compound	space group	system	method	remark	result
monoclinic AuAsO4	C2/c, monoclinic	point defect Cl_O, site 8f at 0.02 0.23 0.07, in equilibrium with the phases into which the crystal would decompose	r²SCAN with HSE06 band edges	further charges may be stable	formation energy with Fermi level in mid gap 2.21 eV
monoclinic Sc6Te2Se	C2/m, monoclinic	-	DFT (r2SCAN)	-	states at Fermi level with spin-orbit coupling 0.59 per eV per atom
tetragonal Ag2AlBS4	I-4, tetragonal	(110) face, top layer S, then AgB, from the bulk band edges	hybrid DFT (HSE06)	-	ionization potential 6.54 eV
monoclinic Mg2C3	C2/m, monoclinic	point defect Si_C, site 2a at 0 0 0	hybrid DFT (HSE06)	-	transition level above valence band (0/-1) 1.62 eV; transition level below conduction band (0/-1) 0.68 eV; transition level above valence band (-1/-2) 1.90 eV; transition level below conduction band (-1/-2) 0.40 eV